We ran TM on Co₄SrBaP₈ (P4/mmm, tetragonal) (under biaxial strain of +3% in the (001) plane, other dimensions fixed) and found that its R at 589 nm is 45.29 %, its optical constant n at 589 nm is 3.093, its extinction coefficient at 589 nm is 2.421, its optical constant n at 193 nm is 1.965 and its extinction coefficient at 193 nm is 1.960.

When Hg₃PbSTe₃ (R3m, rhombohedral) is calculated with DFT (LDA), the heat of formation is -0.12 eV per atom.